Calculations on delta′-NbN (P63/mmc) (+1.5% uniaxial strain along [1-100], other dimensions held) with DFT-PBEsol (remark: without LO-TO splitting) yield a highest-frequency Γ mode without LO–TO splitting of 648 cm-1. Calculations on tetragonal Zr2La2O5Se2 (I4/mmm) (at 6 GPa) with DFT-PBEsol yield a lowest ω_opt(Γ) (< 0 if imaginary) of 48.20 cm-1. Calculations on tetragonal GaRhV (I4mm) with MACE-MPA-0 (machine-learned potential) yield a c44 of 93.74 GPa, a Poisson's ratio from the Hill-averaged bulk and shear moduli of 0.291, a longitudinal wave speed cL in a polycrystal of 5.357 km s⁻¹, an aggregate shear-wave velocity VS of 2.907 km s⁻¹ and a Debye temperature ΘD from the average sound velocity of 400.6 K. Calculations on NbRh2Al3 (P4/mmm) with r2SCAN+rVV10 yield a density of states within about 0.4 eV of the Fermi energy of 0.351 states/eV per atom. With DFT-HSE06, we obtain for AgTaF6 (P42/mcm) a calculated minimum direct band gap of 5.472 eV. Calculations on monoclinic Pb3ZnS4 (C2/m) with DD-r2SCANH yield a calculated bandgap of 1.38 eV. With DFT-r2SCAN, we obtain for tetragonal Bi2Ba4O (I4mm) (constrained to the Sr4Bi2O lattice) a mean NN distance of 2.888 Å and an average distance from the Ba site to the atoms in its nearest-neighbour shell of 3.316 Å. With r2SCAN+rVV10, we obtain for orthorhombic Al2Ga3InSb6 (C222) a calculated bandgap of 0.74 eV. With MS0, we obtain for tetragonal Al4P2BiSb (P-4m2) a CBM effective mass of 0.27 m_e. With PET-OMat-S (machine-learned potential), we obtain for trigonal Ga8As7N (P3m1) a mixing enthalpy with respect to P63mc GaN and P63mc GaAs of 84.49 meV/atom. Calculations on orthorhombic NiB (Cmcm) (shear strain of +3% between the [010] and [100] directions) with DFT-r2SCAN (remark: without LO-TO splitting) yield a highest-frequency Γ mode without LO–TO splitting of 796 cm-1. Calculations on tetragonal VBi2SbO8 (I-4) (at 20 GPa) with DFT-HSE06 yield a calculated minimum direct band gap of 3.243 eV.